Calculated properties

crystal  case  functional  remark  result
free pair of neutral rhenium and platinum atoms  lowest electronic state found, classical scattering, repulsive part of the potential, vs. center-of-mass energy  scalar-relativistic MP2  not checked against measurements  momentum-transport cross section for collisions at 100 eV 5.31 Å²; momentum-transport cross section for collisions at 300 eV 3.65 Å²
an isolated pair of neutral Ar and Lu atoms  lowest electronic state found, classical scattering by the repulsive part of the potential, by centre-of-mass energy  scalar-relativistic ωB97M-V  not checked against measurements  momentum-transport cross section for collisions at 100 eV 4.35 Å²; momentum-transport cross section for collisions at 300 eV 2.59 Å²; momentum-transport cross section for collisions at 1000 eV 1.36 Å²; momentum-transport cross section for collisions at 3000 eV 0.706 Å²
free pair of neutral lithium and potassium atoms  lowest electronic state found, classical scattering, repulsive part of the potential, vs. center-of-mass energy  scalar-relativistic LDA  not checked against measurements  momentum-transport cross section for collisions at 100 eV 1.71 Å²; momentum-transport cross section for collisions at 300 eV 0.753 Å²; momentum-transport cross section for collisions at 1000 eV 0.282 Å²; momentum-transport cross section for collisions at 3000 eV 0.0917 Å²
free pair of neutral magnesium and scandium atoms  lowest electronic state found, classical scattering, repulsive part of the potential, vs. center-of-mass energy  scalar-relativistic PBE0  not checked against measurements  momentum-transport cross section for collisions at 100 eV 3.17 Å²; momentum-transport cross section for collisions at 300 eV 1.63 Å²; momentum-transport cross section for collisions at 1000 eV 0.724 Å²; momentum-transport cross section for collisions at 3000 eV 0.313 Å²
an isolated pair of neutral Ne and Sb atoms  lowest electronic state found, classical scattering by the repulsive part of the potential, by centre-of-mass energy  scalar-relativistic MP2  not checked against measurements  momentum-transport cross section for collisions at 100 eV 3.46 Å²; momentum-transport cross section for collisions at 300 eV 2.09 Å²; momentum-transport cross section for collisions at 1000 eV 1.02 Å²; momentum-transport cross section for collisions at 3000 eV 0.478 Å²
free pair of neutral ruthenium and thallium atoms  lowest electronic state found, classical scattering, repulsive part of the potential, vs. center-of-mass energy  scalar-relativistic LDA  not checked against measurements  momentum-transport cross section for collisions at 100 eV 5.51 Å²; momentum-transport cross section for collisions at 300 eV 3.60 Å²; momentum-transport cross section for collisions at 1000 eV 2.09 Å²; momentum-transport cross section for collisions at 3000 eV 1.18 Å²
an isolated pair of neutral V and Kr atoms  lowest electronic state found, classical scattering by the repulsive part of the potential, by centre-of-mass energy  scalar-relativistic MP2  not checked against measurements; less sure, as one determinant describes the pair poorly  momentum-transport cross section for collisions at 100 eV 4.10 Å²; momentum-transport cross section for collisions at 300 eV 2.46 Å²; momentum-transport cross section for collisions at 1000 eV 1.26 Å²
free pair of neutral zirconium and bismuth atoms  lowest electronic state found, classical scattering, repulsive part of the potential, vs. center-of-mass energy  scalar-relativistic r2SCAN  not checked against measurements  momentum-transport cross section for collisions at 100 eV 5.92 Å²; momentum-transport cross section for collisions at 300 eV 3.73 Å²; momentum-transport cross section for collisions at 1000 eV 2.10 Å²; momentum-transport cross section for collisions at 3000 eV 1.16 Å²
free pair of neutral argon and cesium atoms  lowest electronic state found, classical scattering, repulsive part of the potential, vs. center-of-mass energy  scalar-relativistic PBE0  not checked against measurements  momentum-transport cross section for collisions at 100 eV 5.27 Å²; momentum-transport cross section for collisions at 300 eV 3.01 Å²; momentum-transport cross section for collisions at 1000 eV 1.45 Å²; momentum-transport cross section for collisions at 3000 eV 0.701 Å²
an isolated pair of neutral H and Os atoms  lowest electronic state found, classical scattering by the repulsive part of the potential, by centre-of-mass energy  scalar-relativistic MP2  not checked against measurements; less sure, as one determinant describes the pair poorly  momentum-transport cross section for collisions at 1000 eV 0.229 Å²; momentum-transport cross section for collisions at 3000 eV 0.0847 Å²
free pair of neutral rhodium and barium atoms  lowest electronic state found, classical scattering, repulsive part of the potential, vs. center-of-mass energy  scalar-relativistic ωB97M-V  not checked against measurements  momentum-transport cross section for collisions at 100 eV 5.13 Å²; momentum-transport cross section for collisions at 300 eV 3.48 Å²; momentum-transport cross section for collisions at 1000 eV 2.01 Å²; momentum-transport cross section for collisions at 3000 eV 1.09 Å²
free pair of neutral silver and iridium atoms  lowest electronic state found, classical scattering, repulsive part of the potential, vs. center-of-mass energy  scalar-relativistic Hartree-Fock  not checked against measurements  momentum-transport cross section for collisions at 100 eV 5.40 Å²; momentum-transport cross section for collisions at 300 eV 3.49 Å²; momentum-transport cross section for collisions at 1000 eV 2.05 Å²; momentum-transport cross section for collisions at 3000 eV 1.17 Å²